formula	symmetry	system	theory	remark	result
monoclinic Mg2Cd2HgTe5	Cm, #8	+2% (001) biaxial strain	PBE0-1/3	-	calculated bandgap energy 2.63 eV
orthorhombic Cs2AuBi	Cmcm, #63	-	DFT-PBEsol	-	CBM effective mass 0.21 m₀
YGa2AlN4	I-4	-	SCAN	doubtful: it includes the strain energy of another functional's geometry	formation energy per atom -0.99 eV per atom
layered LiCrO2	R-3m	+1.6% uniaxial strain along [0001]	DFT-PBEsol	not the ground state	average transverse strain -0.208 %
monoclinic GaAlBP3	Cm, #8	-	hybrid DFT (HSE06)	-	calculated bandgap energy 1.54 eV
tetragonal Mg3NbAu4	P4/mmm, #123	-	DFT-PBEsol	-	density of electronic states g(E) within roughly 0.2 eV on either side of the Fermi level 0.412 states/eV per atom
monoclinic AgSeO3	P2_1/m, #11	same cell size and shape as AgTeO3	GW (G₀W₀@PBEsol)	-	calculated bandgap energy 1.23 eV
monoclinic CoCr2Se4	C2/m, #12	+3% (001) biaxial strain	MACE-MPA-0 (machine-learned potential)	-	energy difference ΔE with respect to the unstrained lattice 10.88 meV atom⁻¹; average in-plane stress (tensile positive) 2.945 GPa